Relaxed structures from a DFT study of the reaction SiH4* + F* → SiH3* + HF* on Ru/Si-terminated CsCl-type RuSi(110) precovered with 12.3 F per nm²

They can include metastable forms and reference structures, such as a clean host or a free molecule. Learned potentials proposed many of the starting structures, and made any amorphous part.

A slab (F12Ru32Si32), relaxed in rev-vdW-DF2 with the first 32 atoms held:
76
Lattice="10.1525 0 0 -3.3842 9.5719 0 0 0 22.5" pbc="T T F"
Ru 0.846 1.196 6
Si 3.384 1.196 6
Ru 5.922 1.196 6
Si 8.46 1.196 6
Si 0 3.59 6
Ru 2.538 3.59 6
Si 5.076 3.59 6
Ru 7.614 3.59 6
Ru -0.846 5.982 6
Si 1.692 5.982 6
Ru 4.23 5.982 6
Si 6.768 5.982 6
Si -1.692 8.375 6
Ru 0.846 8.375 6
Si 3.384 8.375 6
Ru 5.922 8.375 6
Si 0 0 8.072
Ru 2.538 0 8.072
Si 5.076 0 8.072
Ru 7.614 0 8.072
Ru -0.846 2.393 8.072
Si 1.692 2.393 8.072
Ru 4.23 2.393 8.072
Si 6.768 2.393 8.072
Si -1.692 4.786 8.072
Ru 0.846 4.786 8.072
Si 3.384 4.786 8.072
Ru 5.922 4.786 8.072
Ru -2.538 7.179 8.072
Si 0 7.179 8.072
Ru 2.538 7.179 8.072
Si 5.076 7.179 8.072
Ru 0.881 1.213 10.039
Ru 2.543 3.624 9.979
Ru 7.611 3.602 9.987
Ru -0.846 6.001 10.019
Ru 4.222 5.982 10.039
Ru 0.852 8.351 10.009
Ru 5.908 8.371 10.021
Ru 5.905 1.221 10.062
Si 8.487 1.194 10.099
Si 3.408 1.179 10.155
Si -0.046 3.579 10.184
Si 5.08 3.575 10.167
Si 1.651 5.972 10.191
Si 6.769 6.008 10.274
Si -1.739 8.366 10.282
Si 3.356 8.371 10.283
Ru 9.172 2.309 12.047
Ru 7.433 0.115 12.113
Ru 3.976 2.502 12.059
Ru 0.887 4.641 12.094
Ru 6.007 4.664 12.096
Si 3.437 4.847 12.101
Ru 2.545 7.122 12.128
Ru -0.8 9.562 12.121
Ru -2.338 6.915 12.292
Si 6.471 2.27 12.501
Si 1.49 2.177 12.602
Si 0.075 7.005 12.627
Si -1.588 4.572 12.698
F 9.475 0.172 13.46
Si -2.574 8.951 13.519
F 4.549 0.046 14.029
Si 2.752 9.194 14.035
F 6.034 2.355 14.098
F 1.316 2.344 14.227
F 8.633 4.242 14.3
F 5.786 5.052 14.332
F 0.151 6.939 14.258
F 2.645 7.56 14.339
Si 6.611 6.495 14.355
F 5.372 7.465 14.707
F -2.269 9.126 15.078
F 6.724 0.116 15.425
F 7.445 6.366 15.697
